r²SCAN+rVV10//rev-vdW-DF2 gives the dissociation of adsorbed Mo(OH)Cl into adsorbed Mo(OH) and Cl on Mo/N-terminated β-Mo₂N(001) (remark: the same calculation in rev-vdW-DF2 missed its lab check) a forward barrier Ea,fwd, referenced to the adsorbed reactant of 0.78 eV.
DFT-r2SCAN gives Pb on C's site in 4H-SiC [P63mc] (on the 2b site with 4 Si neighbours at a mean 1.88 Å) (remark: this charge state isn't settled) a Q_Bader(Pb), q = +3 of -0.46 e and a Q_Bader(Pb), q = +2 of -0.91 e.
HSE06 on r²SCAN geometries predicts that a Ga atom (bonded to 4 O; 3.67 Å from the defect) at an O vacancy (charge 0; the missing O was bonded to 1 Ga and 3 Zn; nearest metals Zn at 1.7 Å, Zn at 1.8 Å, Ga at 1.8 Å, Zn at 2.6 Å and In at 3.4 Å) in amorphous InGaZnO4 (remark: such values missed their lab check; a learned potential made the glass) has a ⁷¹Ga quadrupole coupling C_Q (eQV_zz/h) of 11.9 MHz.
LAK gives a TiN(001)/a-HfO₂/TiN(001) stack with 5.2 additional O atoms per nm² (interface ID: 2) (remark: one small model of the interface; the same calculation in HSE06 failed its lab check) an electron Schottky barrier height at the metal/oxide interface of 2.66 eV.
HISS predicts that an ordinary bond between two C atoms close to where SiO₂ meets the polar faces of 4H-SiC (interface model 4) (1.1 Å into the 4H-SiC from interface 1, the Si face, (0001), of 4H-SiC against SiO2, total charge 0, reaction: C-C + H2O → C-OH + H-C) (remark: one path at one site in one model; not checked against measurements) has an Ea,fwd of 3.59 eV, an activation energy for the reverse reaction, Ea,r of 2.14 eV and a ΔE = E_final − E_initial of 1.45 eV.
r²SCAN+rVV10 predicts that Nb_Mo + H adatom pair in a suspended 2H-MoTe₂ monolayer (remark: the same atoms are lower as another defect; a lower bound, as the guest's own compounds aren't counted; not checked against measurements) has a Mo-rich neutral formation energy relative to bcc Nb for Nb and gas-phase H₂ for H of -0.11 eV and a Te-rich neutral formation energy relative to bcc Nb for Nb and gas-phase H₂ for H of -0.77 eV.
vdW-DF2 predicts that SiH₃Cl on clean Ru(0001) (coverage 0.99 per nm², reacted: split into SiCl (on Ru) and 3 × H (on Ru), 3 Si-H bonds opened) (remark: the same calculation in r2SCAN+rVV10 missed its lab check) has a reactive adsorption energy E_ads vs. gas-phase adsorbate (more negative = stronger binding) of -2.00 eV.
ωB97X-D3(BJ) predicts that gaseous GaH2F (name: fluorodihydridogallium) has a harmonic vibrational frequency of mode 1 of 6 (ascending order) of 528 cm-1, a harmonic vibrational frequency of mode 2 of 6 (ascending order) of 645 cm-1, a harmonic vibrational frequency of mode 3 of 6 (ascending order) of 667 cm-1, a harmonic vibrational frequency of mode 4 of 6 (ascending order) of 748 cm-1, a harmonic vibrational frequency of mode 5 of 6 (ascending order) of 2059 cm-1 and a harmonic vibrational frequency of mode 6 of 6 (ascending order) of 2062 cm-1.
ωB97M-V/SMD//B3LYP-D4 with 12 explicit outer waters predicts that the formation of [Zr(H₂PO₄)(OH)(H₂O)₆]²⁺ from [Zr(OH)₂(H₂O)₆]²⁺ and H₃PO₄ in aqueous solution with release of H₂O (ligand, in any protonation state: phosphate) (remark: not checked against measurements, and ωB97M-V/SMD's mean absolute error on binding constants is 1.8 log units) has a log10 equilibrium constant (25 °C) of 2.9 and a standard molar Gibbs energy of reaction at 25 °C of -16.3 kJ/mol.
transition-state theory on ωB97M(2)//PBE0-D3(BJ) gives the gas-phase reaction Hf(NEtMe)4 + H2S → Hf(NEtMe)3(SH) + HNEtMe (remark: not checked against measurements; the barrier from the reactants' complex may be much higher) a log10 k_eff (s⁻¹) per molecule at 100 Pa co-reactant pressure and 200 °C of 0.9, a log10 k_eff (s⁻¹) per molecule at 100 Pa co-reactant pressure and 300 °C of 1.0 and a log10 k_eff (s⁻¹) per molecule at 100 Pa co-reactant pressure and 400 °C of 1.1.
rev-vdW-DF2//r²SCAN+rVV10 gives H2 adsorbed on a full inhibitor layer of octylphosphonic acid (bound by OctPO3H2 + OH* → PC8H18O3* + H2O; 0.7 per nm²) on SiOCH model surface of methylated a-SiO₂ (2.8 Si-CH₃/nm², 1.4 OH/nm²) (1.45 nm² surface unit cell) (remark: r2SCAN+rVV10 missed its lab check on layers' densities and losses; one patch of a glass that a learned potential made; the slab may have a lower form) an adsorption energy for molecular (undissociated) adsorption, negative if favourable of -0.11 eV.
r²SCAN + Landauer transport predicts that S segregated at the fcc Cu Σ5 (310)[001] symmetric tilt GB (sitting substitutionally on Cu positions, solute excess counted as 4.95 solute atoms per nm²) (remark: this method missed its lab check on pure metals' clean boundaries; the solute changed the boundary's structure) has a RA_doped − RA_clean of 0.509 fΩ m², a resistance-area product of 0.662 fΩ m², an average probability of electron reflection of 43.1 % and a conductance per area from the Landauer formula of 0.6510 ×10¹⁵ S/m².
LC-ωPBE-D3(BJ)/SMD//B3LYP-D4 predicts that the aqueous cleavage of the Si-O bond of Si(OH)3-OAs(OH)2 (a cluster model of arsenic-doped oxide) by water (helped by H3PO4) (with 3 extra explicit water molecules and 1 M etchant, via an associative route other than the lowest route identified) (remark: this method missed its lab check) has a Gibbs free energy of activation ΔG‡ at 25 °C for the greatest climb from the reactants or any previously reached minimum of 79.1 kJ/mol.
DFT-PBEsol gives wurtzite-type GaN with lanthanum substituted on 33.3% of the cation sites ((0001) film, 0% epitaxial strain, one Ga₃₂La₁₆N₄₈ SQS supercell) (remark: not checked against measurements) a lattice parameter a of 3.431 angstrom and a unit-cell edge c of 5.507 angstrom.
r²SCAN on r²SCAN+rVV10 geometries predicts that one NH3 molecule in organosilicate glass (SiCOH) with CH3/Si = 1 (Si₂₂C₂₂O₃₃H₆₆ model) (min.-energy site, 1 cell, d(center–nearest atom) = 2.51 Å in pristine glass, min. contact d(H···O) = 2.35 Å) (remark: not checked against measurements; the glass is a bond-switching model) has an incorporation energy E_inc (free-gas reference, negative means bound) of -0.27 eV.
r²SCAN + dilute-defect thermodynamics with r²SCAN vibrations predicts that the Pt_Al defect in Al₂Pt [Fm-3m, cubic] (remark: not checked against measurements) has a log10 of the equilibrium defect concentration per lattice site at 400 °C in the stoichiometric crystal of -19.3, a log10 of the equilibrium defect concentration per lattice site at 400 °C with 0.2 at.% excess Al of -25.8 and a log10 of the equilibrium defect concentration per lattice site at 400 °C with 0.2 at.% excess Pt of -16.1.